Hg3NiO4 in P6_3mc, No. 186 was studied in PBE+U, where its average volume per atom equals 16.5 Å^3/atom.
Within MACE-MPA-0 (machine-learned potential), Ge3Sn in P-4m2 (-1% biaxial strain in the (100) plane) is found to have an average volume per atom of 25.8 Å^3/atom.
Within GGA-PBE, a 2D slab of SnMgO2 (+3% uniaxial strain along a shortest lattice vector, other dimensions held) (remark: doubtful) is found to have an EA of 1.41 eV.
elemental sulfur in P3_121, No. 152 was studied in DFT-LDA, where its C33 equals 136.3 GPa, its C44 equals 23.98 GPa and its ν_VRH equals 0.286. As measured, S (amorphous, glassy) has a Poisson's ratio of 0.379 (273 K).
Within B3LYP, InAlN2 in P3m1, No. 156 (on the lattice of GaAlN2) is found to have a calculated minimum direct energy gap of 2.401 eV. In the lab, Al0.5In0.5N (alloy, wurtzite, P63mc) shows an optical gap of 2.56 eV (film, sputtered on sapphire, degenerate n-type 10^20-10^21 cm-3, Burstein-Moss shifted).
niobium diantimonide in C2/m, No. 12 (+1.6% biaxial strain in the (010) plane, other dimensions held) was studied in r2SCAN meta-GGA, where its E(ε) − E(0) equals 8.747 meV atom⁻¹ and its ⟨σ_∥⟩ (tension positive) equals 3.829 GPa.
C in Fd-3m was studied in GGA-PBE, where its unit-cell edge length a equals 3.572 angstrom, its ρ equals 3.501 g cm⁻³ and its average nearest-neighbor distance equals 1.547 angstrom. When it is measured, a = 3.56 Å (diamond, 298 K) and the density is 3.51 g/cm³ (diamond, 298 K, type I).
Within PET-OMat-S (machine-learned potential), CoPtPd in P3m1, No. 156 (remark: without LO-TO splitting) is found to have a maximum zone-center phonon frequency (no LO-TO splitting) of 242 1/cm.
Within GGA-PBEsol, Re4As6S3 in R3m, No. 160 (+2% uniaxial strain along [11-20], other dimensions held) is found to have an E(ε) − E(0) of 3.903 meV atom⁻¹ and a uniaxial stress (tension positive) of 3.530 GPa.
GeTe3O in Cm, No. 8 was studied in r2SCAN+rVV10 (remark: doubtful: it includes the strain energy of another functional's geometry), where its heat of formation equals -0.21 eV/atom.
Hf3Mo3Sn2 in R32, No. 155 was studied in GGA-PBEsol, where its average volume per atom equals 18.3 Å^3/atom.
KYSn2O6 in I-42m was studied in GGA-PBEsol, where its calculated minimum direct energy gap equals 1.681 eV.
Within GGA-PBEsol, TiSiO4 in P2 (-3% uniaxial strain along [001]) is found to have an average volume per atom of 15.5 Å^3/atom.
Within GGA-PBEsol, Mg3Al2N4 in C2/c, No. 15 (-2.25% biaxial strain in the (010) plane, other dimensions held) is found to have an ε_s of 13.8.
In5P3As2 in Cm (-1.2% uniaxial strain along [010]) was studied in GFN1-xTB (tight binding), where its E(ε) − E(0) equals 0.721 meV atom⁻¹ and its uniaxial stress (tension positive) equals -0.719 GPa.
ScCd in Pm-3m, No. 221 (on the lattice of ScAg) was studied in PET-OMat-S (machine-learned potential), where its K_0 equals 96 GPa.